Calculated properties

According to HSE06 on r²SCAN geometries, a Ga atom (bonded to 4 O; 3.82 Å from the defect) at an O vacancy (charge 0; the missing O was bonded to 3 Ga; nearest metals Ga at 1.7 Å, Ga at 1.7 Å, Ga at 2.1 Å, Ga at 3.1 Å and Ga at 3.2 Å) in amorphous Ga2O3 (remark: such values missed their lab check; a learned potential made the glass; the sign means little, as η is near 1) has a ⁷¹Ga quadrupolar coupling constant C_Q of 22.6 MHz. According to LAK on r²SCAN geometries, an H atom (neighbours Zn at 1.62 Å (which has 3 O), Zn at 1.69 Å (4 O); nearest O at 2.72 and 2.80 Å) at an O vacancy holding one H (charge -1; as H on metal; the missing O was bonded to 1 Ga and 2 Zn; nearest metals Ga at 1.6 Å, Zn at 1.7 Å, Zn at 2.3 Å, Zn at 3.1 Å and Zn at 3.2 Å) in amorphous oxide with a metal composition of In:Ga:Zn = 1:1:4 (remark: such values missed their lab check, which had only other elements; a learned potential made the glass; metals trap two of the electrons, and in HSE06 such forms are almost never as stable as charge +1) has a ²H C_Q of 0.081 MHz and a quadrupolar asymmetry parameter η_Q of 0.28. At the harmonic transition-state theory on rev-vdW-DF2 level, the decomposition of SiHCl3* to SiHCl2* + Cl* on the Co/Si termination of CoSi(100) in the presence of preadsorbed cobalt (20.5 atoms/nm²) (surface cell area 1.17 nm²) (remark: this method missed its lab check on clean surfaces' barriers; an adsorbed state may be short-lived; further bonds break past the saddle) shows a log10 of the reverse rate constant in s⁻¹ at 300 °C, per site at unit coverages of -10.3. At the RPBE on r²SCAN geometries level, substitutional Bi on the Si site in Ni2Si in Pnma, no. 62 (remark: not checked against measurements) shows a dissolution energy of Bi with elemental bulk Bi and Si as reference states of 3.54 eV.